With HSE06 on r²SCAN geometries, we obtain for an O atom (bonded to 2 Ga and 1 Zn; 1.92 Å from the defect) at interstitial H (charge +1; as a hydroxyl; nearest metals Ga at 2.4 Å, In at 2.7 Å, Ga at 2.8 Å, Zn at 2.9 Å and Ga at 2.9 Å) in amorphous InGaZnO4 of low density (5.53 g/cm³) (remark: such values missed their lab check; a learned potential made the glass; the sign means little, as η is near 1) a nuclear quadrupole coupling constant C_Q of ¹⁷O of -4.03 MHz.